Computed values

Q: What does r²SCAN give for amorphous SiO2/largely crystalline HfO2 with an oxide layer of 75% Mg and 25% Zr (remark: a learned potential made the glass)?
A: The threshold voltage shift is -0.155 V, the added thickness is 1.751 Å and the energy relative to the crystalline oxide, normalised per cation is 0.140 eV.

Task: estimate the r²SCAN result for LaIr5 on silicon(110).
Answer: interfacial energy σ -1.68 J m⁻²

Task: estimate the r2SCAN with HSE06 band edges result for crystalline CuIr/a-HfSiO4 (remark: a learned potential made the glass; doubtful).
Answer: Φ_Bp 3.707 eV

Q: What does r2SCAN+rVV10 give for I-4 trinickel phosphide (110) covered by I4/mmm molybdenum disilicide (001)?
A: The interfacial work of separation is 3.10 J m⁻², the shortest interatomic distance across the interface is 2.18 Å and the contact potential difference V_CPD is -0.26 eV.

Task: estimate the r2SCAN+rVV10 result for the tungsten disilicide (101) (molybdenum disilicide type)–silver(001) interface.
Answer: interfacial work of separation 2.35 J m⁻², W_ad (capped at 2γ_metal) 2.35 J m⁻², Young–Dupré contact angle 36 ° and film–substrate separation 1.92 Å

Q: What does r2SCAN+rVV10 give for Fm-3m sodium oxide (110) covered by Fd-3m LuIr2(110) (remark: this method failed a lab check: work of separation)?
A: The interfacial work of separation is 2.22 J m⁻².

Task: estimate the r²SCAN result for titanium on gallium phosphide (110).
Answer: interfacial energy σ -2.14 J m⁻²

Q: What does r2SCAN+rVV10 give for R-3 ScCl3(0001) on R-3m Sb2Te3(0001)?
A: The interfacial work of separation is 0.17 J m⁻², the shortest interatomic distance across the interface is 3.64 Å and the interface dipole potential step ΔV is -0.01 eV.

Q: What does r2SCAN+rVV10 with HSE06 band edges give for Cmcm zirconium disilicide (021)/Ia-3 lanthanum oxide (110) (remark: this method failed a lab check: a barrier's change between two metals on one substrate)?
A: The Φ_Bn is 1.54 eV and the Φ_Bp is 3.37 eV.

Q: What does r2SCAN with HSE06 band edges give for Gd5Si3 on AlN(0001) (remark: this method failed its lab check; 4f levels left out)?
A: The Φ_Bn is 2.18 eV and the Φ_Bp is 3.43 eV.

Q: What does r2SCAN+rVV10 with HSE06 band edges give for P6_3/mmc vanadium aluminum carbide (0001)/Fm-3m barium oxide (100) (remark: this method failed a lab check: a barrier's change between two metals on one substrate)?
A: The Φ_Bn is 0.67 eV and the Φ_Bp is 2.56 eV.

Q: What does r2SCAN+rVV10 give for I4/mmm Sr3Ti2O7(001) covered by I4_1/a barium molybdate (001)?
A: The interfacial work of separation is 0.88 J m⁻², the shortest interatomic distance across the interface is 2.50 Å and the interface dipole potential step ΔV is 1.28 eV.

Task: estimate the r2SCAN+rVV10 result for I4/mmm Ba2HfS4(001) covered by Pnma nickel germanide (001) (remark: this method failed a lab check: work of separation).
Answer: interfacial work of separation 0.72 J m⁻²

Q: What does r2SCAN with HSE06 band edges give for beryllium on gallium phosphide (110) (remark: this method failed a lab check: a barrier's change between two contacts on one III–V crystal; this method failed a lab check: a barrier's change between two nitrides or other such compounds on Si or Ge)?
A: The Φ_Bn is 0.91 eV and the Φ_Bp is 1.33 eV.

Task: estimate the r²SCAN result for an a-BeHfO3/4H-SiC gate stack (remark: a learned potential made the glass).
Answer: density of the dielectric 7.036 g/cm³ and insulator ε_∞ 3.651

Q: What does HSE06 + SOC give for In0.9375Ga0.0625As0.875P0.125/In0.4375Ga0.5625As0.75P0.25 on InP(001)?
A: The conduction-band edge of In0.4375Ga0.5625As0.75P0.25 above that of In0.9375Ga0.0625As0.875P0.125 is 0.249 eV, the valence-band edge of In0.9375Ga0.0625As0.875P0.125 above that of In0.4375Ga0.5625As0.75P0.25 is 0.091 eV, the calculated energy gap of In0.9375Ga0.0625As0.875P0.125 is 0.468 eV and the calculated energy gap of In0.4375Ga0.5625As0.75P0.25 is 0.808 eV.

Q: What does r²SCAN give for Sc5Sn3 on germanium(111)?
A: The interfacial energy σ is -0.10 J m⁻².

Task: estimate the r2SCAN+rVV10 with HSE06 band edges result for I-42d CdSnAs2(110) on Immm RbO(001).
Answer: valence-band edge of CdSnAs2 above that of RbO 0.24 eV and conduction-band edge of CdSnAs2 above that of RbO -3.06 eV

Task: estimate the r2SCAN+rVV10 result for Pm-3m Mg3NF3(100) covered by Pm-3m HoHg(100) (remark: this method failed a lab check: work of separation).
Answer: interfacial work of separation 1.20 J m⁻²

Q: What does r²SCAN give for RhW/a-HfO2 (remark: a learned potential made the glass; this method failed a lab check: effective work function on HfO₂)?
A: The effective metal work function is 4.216 eV.

Q: What does r2SCAN+rVV10 with HSE06 band edges give for C2/c calcium dialuminate (100) on a P-4m2 Si3Ge(210) [diamond structure (310)] substrate?
A: The valence-band edge of CaAl4O7 above that of Si3Ge is -3.43 eV and the conduction-band edge of CaAl4O7 above that of Si3Ge is 1.63 eV.

Q: What does HSE give for F-43m beryllium telluride (110) on a F-43m SiGe(110) substrate, coincidence cell 2 (remark: this method missed its lab check)?
A: The valence-band edge of BeTe above that of SiGe is -0.62 eV and the conduction-band edge of BeTe above that of SiGe is 0.73 eV.

Q: What does r2SCAN+rVV10 give for the cadmium fluoride (110) (fluorite type)–copper(001) interface?
A: The film–substrate separation is 2.07 Å.

Q: What does r2SCAN+rVV10 with HSE06 band edges give for P4/mmm CoPt(001)/P4_2/nmc zinc phosphide (001) (remark: this method failed a lab check: a barrier's change between two metals on one substrate)?
A: The Φ_Bn is 0.87 eV and the Φ_Bp is 0.30 eV.

Q: What does r2SCAN+rVV10 with HSE06 band edges give for Fm-3m barium magnesium tungstate (110) on a F-43m SiGe(110) substrate?
A: The valence-band edge of Ba2MgWO6 above that of SiGe is -3.91 eV and the conduction-band edge of Ba2MgWO6 above that of SiGe is -0.63 eV.

Task: estimate the r²SCAN result for Te in place of Si at the interface of NiSi2(001) on Si(001) (1.69×10¹⁴ per cm²) (remark: the Fermi level reaches a band edge; a lone dopant may differ; an idealized interface; this method failed its lab check).
Answer: change in electron barrier height upon doping -0.20 eV

Task: estimate the r2SCAN+rVV10 result for I4/mmm bismuth oxyselenide (103) covered by I4/mcm strontium disulfide (112).
Answer: interfacial work of separation 0.81 J m⁻², shortest interatomic distance across the interface 2.41 Å and interface dipole potential step ΔV -0.44 eV

Q: What does r2SCAN+rVV10 give for P-4m2 InGaSb2(112) [zincblende (110)] covered by Pm-3n Mo3Ge(110)?
A: The shortest interatomic distance across the interface is 2.64 Å and the interface dipole potential step ΔV is -0.37 eV.

Q: What does HSE06 + SOC give for the Ga0.875In0.125P/Ga0.3125Al0.6875P interface, pseudomorphic on GaP(001)?
A: The conduction-band edge of Ga0.3125Al0.6875P above that of Ga0.875In0.125P is -0.369 eV, the valence-band edge of Ga0.875In0.125P above that of Ga0.3125Al0.6875P is 0.465 eV, the calculated energy gap of Ga0.875In0.125P is 2.106 eV and the calculated energy gap of Ga0.3125Al0.6875P is 2.203 eV.

Q: What does r2SCAN+rVV10 give for C2/c LaNbO4(010) on Cmc21 HfGeTe4(010)?
A: The interfacial work of separation is 0.27 J m⁻², the shortest interatomic distance across the interface is 3.16 Å and the interface dipole potential step ΔV is 0.25 eV.

Task: estimate the HSE06 + SOC result for In0.8125Ga0.1875P/InAs0.3125P0.6875 on InP(001).
Answer: conduction-band edge of InAs0.3125P0.6875 above that of In0.8125Ga0.1875P -0.208 eV, valence-band edge of In0.8125Ga0.1875P above that of InAs0.3125P0.6875 -0.140 eV, calculated energy gap of In0.8125Ga0.1875P 1.368 eV and calculated energy gap of InAs0.3125P0.6875 1.020 eV

Task: estimate the r2SCAN+rVV10 result for P63/mmc Ti2GaN(0001) on I4mm BaSrTi2O6(100) [perovskite (110)].
Answer: shortest interatomic distance across the interface 1.99 Å and interface dipole potential step ΔV 1.14 eV